Computed values

* hexagonal Rb5AgTe3 (P-62m, no. 189): GGA-PBEsol electron effective mass m* 0.24 m₀
* tetragonal BaSr2Sn3O9 (P4/mmm, no. 123), -3% isotropic strain within the (001) plane: GGA-PBEsol atomic volume 13 Å^3/atom
* tetragonal Sc4InN5 (I4/mmm, no. 139): GGA-PBE cell parameter a 3.214 angstrom, c-axis lattice parameter 22.87 angstrom, theoretical density 5.126 g/cm3, mean nearest-neighbor separation 2.239 angstrom
* trigonal Ga6P5As (P3m1, no. 156): vdW-DF-C09 atomic volume 21 Å^3/atom
* cubic PbZrO3: mBJ calculated bandgap 3.5 eV
* monoclinic SnSi2O6 (C2, no. 5), at a pressure of 6 GPa: HSE06@PBE calculated bandgap 5.3 eV
* monoclinic SiGe2N4 (P21/m, no. 11), at a pressure of 8 GPa: HSE06@PBE calculated bandgap 4.9 eV
* bcc Nb, at a pressure of 6 GPa: vdW-DF-cx near-Fermi-level density of states (DOS, window half-width ≈ 0.2 eV) 1.430 states/eV per atom, Fermi-surface average of vF 5.901 10⁵ m/s